DFT results

According to GGA-PBEsol, MgRh5 [R32] ((0001) plane strained biaxially by +2.4%, remaining dimensions unchanged) (remark: without LO-TO splitting) has a highest Γ-point phonon frequency of 319 cm⁻¹.
At the GGA-PBEsol level, AlMo2Ru3 [Cmmm] (remark: without LO-TO splitting) shows a highest Γ-point phonon frequency of 385 cm⁻¹.
At the r²SCAN level, AsLiSn [R-3m] (ε_biax = -2% in the (10-10) plane) shows a lattice strain perpendicular to the (10-10) planes of 1.192 %.
At the r²SCAN level, AuRhZr [I4mm] shows a DOS within ~0.2 eV of EF of 0.591 states/eV per atom, an avg. Fermi velocity vF of 3.036 10⁵ m/s, an elastic stiffness constant C11 of 186.0 GPa, an elastic stiffness constant C12 of 196.2 GPa, an elastic stiffness constant C13 of 125.8 GPa and an elastic stiffness constant C33 of 240.8 GPa.
At the PBEsol+SOC level, FeMn4 [I4/m] (on the lattice of FeNi4) shows a DOS within ~0.2 eV of EF of 1.621 states/eV per atom and a maximum spin magnetic moment on a single atom of 0.018 μB.
At the rMS-RPBEl level, GaSn [P-6m2] shows a DOS within ~0.2 eV of EF of 0.486 states/eV per atom.
According to SG4, Li2PbSe3 [Imm2] has an average electron effective mass of 0.28 m_0.
At the LDA level, Co4Ga3Mn [R-3m] (ε_biax = -1.2% in the (0001) plane) shows a DOS within ~0.2 eV of EF of 0.543 states/eV per atom, a spin polarisation in the vicinity of the Fermi level of 46.98 % and a maximum spin magnetic moment on a single atom of 2.843 μB.
At the WC level, CuInSn [P4/nmm] shows a DOS within ~0.2 eV of EF of 0.394 states/eV per atom.
According to r2SCAN+D3(BJ), C2GeSi [P-6m2] has a V/N of 15.0 Å3/atom.
At the LDA level, CaMgCu [I4mm] shows a V/N of 20.7 Å3/atom.
According to GGA-PBEsol, Pb4Zn2Se3Te3 [Cm] has an orientationally averaged effective hole mass (harmonic average) of 0.276 m_0.
According to HSE, BaF6V [R-3m] has a maximum spin magnetic moment on a single atom of 0.954 μB.
According to r²SCAN, In4S2Se3Te [P1] has a V/N of 30.4 Å3/atom.
At the r2SCAN+SOC level, GaLa3O [Pm-3m] shows a DOS within ~0.2 eV of EF of 0.599 states/eV per atom.
According to r²SCAN, Cd3HgMgTe5 [R3m] has an average electron effective mass of 0.08 m_0.
According to HSE, K2Li2Te4Zr [C222] has a theoretical band gap of 2.20 eV.
According to HSE, Cd4SSe2Te [Pm] has a formation energy of -0.71 eV/atom.
At the r2SCAN-L level, HgPd3 [I4/mmm] shows a theoretical band gap of 0.00 eV.
At the r²SCAN level, CaNNiP [P4/nmm] shows an a of 3.635 Å, a lattice parameter c of 8.132 Å, a crystallographic density Dx of 4.443 g/cm^3 and a mean NN distance of 1.967 Å.
According to r²SCAN, AgMn2InTe4 [I-42m] (-1.5% biaxial strain in the (001) plane) has a net spin moment of 0.00 μ_B/atom.
At the HSE level, Ti5WZn2 [I4/mmm] shows a V/N of 16.1 Å3/atom.
According to GGA-PBEsol, BiGaF6 [R-3] (on the lattice of BiInF6) has a mean NN distance of 1.963 Å and a mean bond length between the Ga site and its 6 nearest neighbours of 1.918 Å.
At the SevenNet-0 (machine-learned potential) level, COTa4 [C2/m] (cell parameters taken from Ta4CN) (remark: without LO-TO splitting) shows a highest Γ-point phonon frequency of 639 cm⁻¹.